DFT results

Q: What does HSE06 on r²SCAN geometries give for an O atom (bonded to 4 In; 3.36 Å from the defect) at an O vacancy (charge +2; the missing O was bonded to 3 In and 1 Ga; nearest metals Ga at 2.0 Å, In at 2.3 Å, In at 2.4 Å, In at 2.9 Å and In at 3.5 Å) in amorphous In-Ga-Zn oxide (In:Ga:Zn = 10:1:1) (remark: such values missed their lab check; a learned potential made the glass; includes a lasting rearrangement of the glass)?
A: The quadrupole coupling C_Q of ¹⁷O is -3.29 MHz.

Q: What does hybrid DFT (HSE06) give for the (Lu_{Hf}–Ti_{Hf}) defect complex in monoclinic HfO2 (space group P21/c) (charge +2, spin 3/2, about C1 symmetry, nucleus: O with 1 Ti at 1.83 Å, 1 Lu at 2.27 Å and 1 Hf at 2.32 Å, 2.55 Å from the atom with the most spin)?
A: The principal ¹⁷O hyperfine value (smallest in size) is -0.44 MHz, the principal ¹⁷O hyperfine value (middle in size) is -14.9 MHz, the principal ¹⁷O hyperfine value (largest in size) is -19.2 MHz and the core-polarization part of the isotropic ¹⁷O hyperfine coupling is 9.44 MHz.

Q: What does ωB97M-V/SMD//B3LYP-D4 give for rupture of the Ga–N bond of Ga(OH)2(H2O)-NHGa(OH)2(H2O) (a molecular model of GaN) on attack by acetic acid in water (explicit solvation by 3 further H2O, 1 mol dm⁻³ etchant, mechanism in which the metal first coordinates the new ligand) (remark: this method missed its lab check; the metal has fewer neighbors than in many solids, so may react far more easily than its film; the metal may hold too few waters; ωB97M-V's barriers on metals are below measured ones; forms with a further bridge, which can be much lower, were left out)?
A: The Gibbs energy barrier at 25 °C (largest rise from the reactants or any minimum reached first) is 54.3 kJ/mol and the log10 of the Eyring rate per bond in s⁻¹ (25 °C, 1 mol/L of etchant) is 3.3.

Q: What does PBE0-D3(BJ)//ωB97X-D3(BJ) give for the reactant complex of the gas-phase reaction Ru(C2H5)Cp(CO)2 + Si(OH)3(Si(OH)3) → Ru(Si(OH)3)Cp(CO)2 + Si(OH)3(CH2CH3) (singlet; second reactant: a molecular model of an oxygen vacancy, which is an Si-Si bond; surface modeled: silica) (remark: not checked against measurements)?
A: The enthalpy at 298 K relative to the separated reactants is -26.3 kJ/mol.

Q: What does PBEsol on HSE06 geometries give for the (N_{O}–Va_{O}) defect complex in rutile GeO2 (space group P42/mnm) (charge 0, spin 1/2, about C2v symmetry, nucleus: Ge with 5 O at 1.83 to 1.87 Å, with the most spin) (remark: this charge is never the stable one; the isotropic part lacks core polarization)?
A: The isotropic ⁷³Ge hyperfine coupling a is -144 MHz and the axial ⁷³Ge hyperfine coupling b (A∥ = a + 2b) is -3.95 MHz.

Q: What does r²SCAN+rVV10 give for the band of the symmetric Si-O stretch of O bonded to two Si (mixed with the motion of the slab's own bonds; one mode per cell) at the reacting site after the step O-H* + SiPh(OMe)3 → O-SiPh(OMe)2* + MeOH on SiO2(101) (α-cristobalite, 4.9 single silanols/nm²) (1.6 nm² surface cell) (remark: the product may have lower forms; less sure, as it couples to atoms that were held)?
A: The share of the named motion in the band is 30 %.

Task: estimate the DFT (PBEsol) result for interstitial Na in β-Si3N4 (space group P63/m) (charge +1) (remark: rough, as an atom is too loosely held to be harmonic).
Answer: on-site force constant of Na (softest direction) 0.4 eV/Å², on-site force constant of Na (intermediate direction) 6.5 eV/Å² and on-site force constant of Na (stiffest direction) 6.5 eV/Å²

Task: estimate the r²SCAN+rVV10 result for the reaction O-H* + O-Ti(NEt2)3* → (O)2Ti(NEt2)2* + HNEt2 (later ligand exchange; following O-H* + Ti(NEt2)4 → O-Ti(NEt2)3* + HNEt2; the grafted Ti is bonded to one O of the surface) on OH-terminated anatase TiO2(001) with 4.7 terminal OH groups per nm² (1.28 nm² supercell) (remark: not checked against measurements).
Answer: reaction energy (to the separated products, at the best site found) -0.22 eV

Task: estimate the HSE06 at r²SCAN's lattice result for O on P's site next to P on In's site in zinc-blende InP (space group F-43m) (charge +3, C3v symmetry).
Answer: bond length P-O (at the defect, 64-site cell, one k-point) 1.504 Å

Q: What does HISS give for the (B_{Ge}–S_{Ge}) defect complex in diamond-cubic Ge (overall spin moment 0 μB when the defect charge is +1, 1 μB when it is 0) (remark: other motions may carry the capture; the carrier moves to other atoms on the way, and a lower barrier may exist; such barriers missed their lab check, and real ones can be far lower)?
A: The Marcus capture barrier (electron capture at charge +1) is 0.07 eV.

Task: estimate the RPBE ΔSCF on r²SCAN+rVV10 geometries result for a C atom (in C2H5S; bonded to 2 H, C and S) of reacted EtSH (split into C2H5S (on Ti) and H (on Ti)) on clean Ti(0001) surface (surface coverage 0.84 nm⁻²) (remark: not checked against measurements; other products may be lower).
Answer: core-level C 1s binding-energy shift (relative to C bonded to 2 H, C and S in gaseous EtSH, after adding the adsorbate-free surface's work function) -2.12 eV

Task: estimate the PBEsol on rescaled r²SCAN geometries result for a freestanding 0.76 nm (111) film of CoSi (space group P213) (asymmetric 12-layer slab, Co-terminated top cut 0.71 Å above the underlying Si layer, ordered N adlayer of 3 atoms nm⁻² on top, 300 K, transport direction [1-21]) (remark: not checked against measurements; functionals differ widely on its moments).
Answer: ballistic conductance per width 2.63 G₀/nm, ballistic conductance per cross-sectional area 0.268 ×10¹⁵ S/m², ratio to the bulk's ballistic conductance per area 3.49, ratio to the bulk's conductivity (at the same constant relaxation time) 2.46, share of the ballistic conductance in the majority spin channel 60 % and ratio to the clean film's ballistic conductance (along the same crystal direction) 0.943

Q: What does LC-ωPBE-D3(BJ)/SMD//B3LYP-D4 with no outer waters give for the aqueous equilibrium [Ga(H2O)6]³⁺ + C6H6NO6³⁻ ⇌ [Ga(C6H6NO6)(H2O)2] + 4 H2O (ligand, in any protonation state: nitrilotriacetate) (remark: the same calculation in ωB97M-V/SMD missed its lab check; the method's mean absolute error on like measurements is 10.4 log units)?
A: The log10 of the binding constant at 25 °C is 51.8.

Task: estimate the r²SCAN+rVV10//rev-vdW-DF2 result for the reaction CH2C(O)O* + O* → CHC(O)O* + OH* on Rh(100) (remark: the same calculation in rev-vdW-DF2 missed its lab check).
Answer: activation barrier from the separately adsorbed reactants 1.41 eV

Q: What does DD-PBE0 on HSE06 geometries give for Ga on Mg's site next to Li on Mg's site in MgO (space group Fm-3m) (charge +1, spin 1/2, about Cs symmetry, nucleus: Mg with 6 O at 2.00 to 2.22 Å, 2.22 Å from the atom with the most spin) (remark: HSE06, which gave the structure, may spread the hole too far; the isotropic part lacks core polarization)?
A: The isotropic ²⁵Mg hyperfine coupling a is 6.24 MHz and the axial ²⁵Mg hyperfine coupling b (A∥ = a + 2b) is -0.78 MHz.

Task: estimate the hybrid DFT (HSE06) result for a near-interface Ge vacancy in GeO2/Ge(001) (Δz = 8.4 Å into Ge from interface 2, site with coordination 4 (all Ge)) (remark: one site in one model; this method missed its lab check).
Answer: isotropic Ge-73 hyperfine coupling of the atom with the most spin (charge state -1) -111.5 MHz